Computed values

Within vdW-DF2, Ba2LuPO6 [Fm-3m] is found to have a formation energy of -2.97 eV/atom.
YbRu2Si2 [I4/mmm] was studied in HSE, where its formation energy equals -0.85 eV/atom.
ZrNbW2N4 [Pmm2] was studied in r²SCAN, where its formation energy equals -0.89 eV/atom.
Within GGA-PBEsol, IrPdZnGa [F-43m] is found to have a formation energy of -0.46 eV/atom.
Within r2SCAN+D3(BJ), In2Al3P4Sb [R3m] is found to have a formation energy of -0.43 eV/atom.
Au5Cu [P-62m] was studied in GGA-PBEsol, where its formation energy equals 0.01 eV/atom.
Within PET-OMAD-S (machine-learned potential), Rb2TiBr2Cl4 [I4/mmm] is found to have a formation energy of -1.79 eV/atom.
Within GGA-PBEsol, hafnium disulfide [C2/m] is found to have a formation energy of -1.54 eV/atom.